Q: What does r2SCAN give for Mg2GeSiN4 in Pmn21?
A: The crystal density is 3.83 g/cc, the energy relative to the most stable decomposition products is 55 meV atom⁻¹ and the cohesive energy is 4.89 eV per atom.

Task: estimate the r2SCAN result for orthorhombic Sr-Pd compound Sr$_{2}$Pd$_{3}$ in Cmce.
Answer: heat of formation -0.65 eV per atom